DFT results

PBEsol+DMFT predicts that Co6Si5Ti in Cmmm, #65 has a largest lasting moment of a d shell in the paramagnet of 0.225 μB, a largest instantaneous moment of a d shell of 1.583 μB and a mass enhancement of the quasiparticles of 1.398.
SCAN predicts that Br3ClCs2Ge in Immm, #71 has a mean electron effective mass of 0.20 m_e.
r2SCAN predicts that InGa3Al4N8 in P3m1 (+2.25% uniaxial strain along [0001]) has a hole mass (harmonic mean over directions) of 0.773 m_e, an energy relative to the unstrained cell of 6.327 meV/atom and a uniaxial stress, positive in tension of 8.008 GPa.
HSE06 gives O8PbSrW2 in I-4, #82 a volume of 15.1 Å³/atom.